Simulation summary

formula; symmetry; case; method; remark; result
w-AlN; -; interstitial Ti; r²SCAN with HSE06 band edges; -; "unpaired electrons (charge +4) 0.00; unpaired electrons (charge +3) 1; unpaired electrons (charge +2) 2; unpaired electrons (charge +1) 3; unpaired electrons (charge 0) 2"
Mg4Sb2O9; P-3c1; N on O's site, site 6f at 0.29 0 0.25; r²SCAN with HSE06 band edges; -; "unpaired electrons (charge +1) 2; unpaired electrons (charge 0) 1; unpaired electrons (charge -1) 0.00"
SrLa2O4; Fd-3m; interstitial O; r²SCAN with HSE06 band edges; -; "unpaired electrons (charge +1) 1; unpaired electrons (charge 0) 0.00; unpaired electrons (charge -2) 0.00"
orthorhombic SrAl2Se4; Cccm, #66; substitutional Li on the Sr site; r²SCAN+rVV10 with HSE06 band edges; further charges may be stable; "unpaired electrons (charge 0) 1; unpaired electrons (charge -1) 0.00"
tetragonal BeAl2SiN4; I-42m, #121; substitutional Mg on the Al site; r²SCAN with HSE06 band edges; further charges may be stable; "unpaired electrons (charge 0) 1; unpaired electrons (charge -1) 0.00"
La2Ag2O2TeSe; P4mm; N on Se's site; r²SCAN with HSE06 band edges; further charges may be stable; "unpaired electrons (charge 0) 1; unpaired electrons (charge -1) 0.00"
La3YO6; R-3; Cl on O's site, site 18f at 0.03 0.21 0.41; r²SCAN with HSE06 band edges; -; "unpaired electrons (charge +1) 0.00; unpaired electrons (charge 0) 1"
tetragonal CuInSiS4; I-4, #82; substitutional N on the S site; r²SCAN with HSE06 band edges; -; "unpaired electrons (charge 0) 1; unpaired electrons (charge -1) 0.00"
6H-perovskite Ba3MgSb2O9; -; vacancy on the O sublattice, Wyckoff position 6h (0.52, 0.04, 0.25); r²SCAN with HSE06 band edges; -; "unpaired electrons (charge +2) 0.00; unpaired electrons (charge +1) 1; unpaired electrons (charge 0) 0.00; unpaired electrons (charge -1) 1; unpaired electrons (charge -2) 0.00"
cation-ordered rock-salt Li3NbO4; -; Nb antisite on the Li site; r²SCAN with HSE06 band edges; further charges may be stable; "unpaired electrons (charge +4) 0.00; unpaired electrons (charge +3) 1; unpaired electrons (charge +2) 0.00; unpaired electrons (charge +1) 1; unpaired electrons (charge -1) 1; unpaired electrons (charge -2) 0.00"
orthorhombic Ca2Al2Hf2O9; Pbcn, #60; substitutional Mg on the Al site; r²SCAN with HSE06 band edges; -; "unpaired electrons (charge +2) 1; unpaired electrons (charge 0) 1; unpaired electrons (charge -1) 0.00"
orthorhombic MgSi2B12; Pnma, #62; substitutional Ga on the Si site, on the 4c site with fractional coordinates (0.08, 0.25, 0.87); r²SCAN with HSE06 band edges; -; "unpaired electrons (charge 0) 1; unpaired electrons (charge -1) 0.00"